[DFT (PBEsol)] HgLiFrS2 [#119], shear strain of +0.75% between the [110] and [001] directions: ΔE vs. the undeformed cell = 0.067 meV/atom, shear stress = 0.114 GPa